Computed values

compound	symmetry	case	functional	EA [eV]
Ga2AlSb3(110)	C2221	film thickness 17.4 Å	HSE06@PBE	3.92
InGaPAs	Cm	(010) surface, 10.3 Å film	DFT-PBE	4.03
SnPtSe4	P2/m	nanosheet, 2-layer-thick film	optB88-vdW	4.99
diamond cubic Si	Fd-3m	(111) surface, 12.6 Å film, hydrogen-capped	DFT-PBE	3.79
SnGeSi	C2/m	(001) surface, 16.0 Å film, hydrogen-capped	hybrid DFT (HSE06)	3.70
Ge2SeS	Pmc21	nanosheet, 1-layer slab	DFT (LDA)	3.67
HfSn3S8	P-3m1	sheet, 3 layers	DFT (LDA)	6.10
4H-SiC	P63mc	(10-10) surface, 5.4 Å film, hydrogen-capped	HSE06@PBE	1.52